CH3O-covered Al/Ni-terminated NiAl(110) (0.94 nm² cell) was studied in rev-vdW-DF2, where its φ (coverage 1.1 nm⁻²) equals 4.26 eV, its q_Bader per adsorbate (average, 1.1 nm⁻²) equals -0.87 e, its φ (coverage 3.2 nm⁻²) equals 3.42 eV, its q_Bader per adsorbate (average, 3.2 nm⁻²) equals -0.89 e, its φ (coverage 4.3 nm⁻²) equals 3.16 eV and its q_Bader per adsorbate (average, 4.3 nm⁻²) equals -0.90 e. pseudomorphic Au on Fe(100) (1 monolayer) was studied in r2SCAN+rVV10, where its E_vac − EF equals 4.96 eV, its shortest bond from the contact layer to a substrate Fe atom equals 2.70 angstrom, its net atomic charge from Bader analysis, per first-layer atom equals -0.38 e, its magnitude of the Hirshfeld spin moment per top-layer atom equals 0.08 μ_B and its surface d-band center vs. EF, top layer equals -4.19 eV. Within rev-vdW-DF2, an adlayer of acac on Al-terminated RuAl(100) (1.07 nm² cell, acac: acetylacetonate) (remark: lies above a mixture of thinner and denser layers in rev-vdW-DF2) is found to have a φ (coverage 1.9 nm⁻²) of 2.71 eV and a q_Bader per adsorbate (average, 1.9 nm⁻²) of -1.14 e. Within RPBE on rescaled r2SCAN geometries, an isolated [10-10] nanowire with a diameter of 1.65 nm, made of hexagonal osmium (P63/mmc, no. 194) (72 atoms per repeat) (remark: this method missed its lab check on elements' work functions) is found to have an electron work function of 4.75 eV. Within r2SCAN, a free-standing 1.24 nm thick (111) film of TiSi2 (Fddd) (with a the shortest axis and c the longest, 20 atomic layers, both faces Si-terminated and cut 0.28 Å above the next Si layer) (remark: this method missed its lab check on elements' work functions; partly reconstructed from the ideal cut) is found to have an electron work function of 5.02 eV. Within r2SCAN+rVV10, Cl-adsorbed Ru(0001) (θ = 7.9 Cl/nm², initially adsorbate-free surface) (0.76 nm² cell) (remark: this method missed its lab check on level shifts) is found to have a φ of 5.48 eV and a shift in work function (ΔΦ) caused by the surface modification of 0.40 eV. Within r2SCAN, an isolated [110] nanowire with a diameter of 1.04 nm, made of cubic molybdenum (Im-3m, no. 229) (24 atoms per repeat) (remark: this method missed its lab check on elements' work functions; magnetic here, unlike the bulk, perhaps spuriously) is found to have an electron work function of 4.11 eV. An unsupported (111) film with a thickness of 0.67 nm, made of cubic tantalum metal (Im-3m, no. 229) (7 atomic layers) was studied in PBEsol on rescaled r2SCAN geometries (remark: this method missed its lab check on elements' work functions), where its electron work function equals 3.85 eV. Within PBEsol on rescaled r2SCAN geometries, an unsupported (111) film with a thickness of 3.1 nm, made of cubic copper (Fm-3m, no. 225) (15 atomic layers) (remark: this method missed its lab check on elements' work functions) is found to have an electron work function of 4.92 eV. Within r2SCAN, an unsupported (001) film with a thickness of 0.39 nm, made of tetragonal tungsten silicide (I4/mmm, no. 139) (3 atomic layers, both faces Si-terminated and cut 1.29 Å above the next W layer) (remark: this method missed its lab check on elements' work functions) is found to have an electron work function of 4.57 eV. Within rev-vdW-DF2, CH3C adsorbed on Ir(211) (1.09 nm² cell) is found to have a φ (coverage 4.6 nm⁻²) of 3.94 eV, a q_Bader per adsorbate (average, 4.6 nm⁻²) of -0.25 e, a φ (coverage 5.5 nm⁻²) of 3.68 eV, a q_Bader per adsorbate (average, 5.5 nm⁻²) of -0.25 e, a φ (coverage 7.3 nm⁻²) of 3.50 eV and a q_Bader per adsorbate (average, 7.3 nm⁻²) of -0.26 e. Within r2SCAN+rVV10, an Ag(111) substrate with a pseudomorphic Re coating (2 monolayers) is found to have an E_vac − EF of 4.88 eV, a shortest bond from the contact layer to a substrate Ag atom of 2.89 angstrom, a net atomic charge from Bader analysis, per first-layer atom of 0.10 e, a magnitude of the Hirshfeld spin moment per top-layer atom of 0.00 μ_B and a surface d-band center vs. EF, top layer of -0.33 eV. A free-standing 1.8 nm thick (110) film of TiN (Fm-3m) (12 atomic layers) was studied in r2SCAN (remark: this method missed its lab check on elements' work functions; magnetic here, unlike the bulk, perhaps spuriously), where its electron work function equals 2.98 eV. Within r2SCAN+rVV10, an aluminum film strained to the in-plane lattice constant of monolayer WS2 (3 monolayers) is found to have an E_vac − EF of 4.58 eV, a shortest bond from the contact layer to a substrate S atom of 2.71 angstrom, a net atomic charge from Bader analysis, per first-layer atom of 0.15 e and a magnitude of the Hirshfeld spin moment per top-layer atom of 0.00 μ_B. an Au(100) substrate with a pseudomorphic Ti coating (1 monolayer) was studied in r2SCAN+rVV10, where its E_vac − EF equals 3.78 eV, its shortest bond from the contact layer to a substrate Au atom equals 2.74 angstrom, its net atomic charge from Bader analysis, per first-layer atom equals 0.83 e, its magnitude of the Hirshfeld spin moment per top-layer atom equals 1.95 μ_B and its surface d-band center vs. EF, top layer equals 0.82 eV. Within r2SCAN+rVV10, one Cd atom on free-standing graphene with a divacancy whose 4 rim atoms are replaced by N (where it lands, in a periodic sheet of 70 atoms) is found to have an adatom-side work function of 3.92 eV.